## Ag4BC3 (P-6m2)
GGA-PBEsol results
remark: doubtful: the cell and its end members may not have kept one structure
AgB–AgC mixing energy (P63/mmc endmembers as reference): -62.60 meV atom⁻¹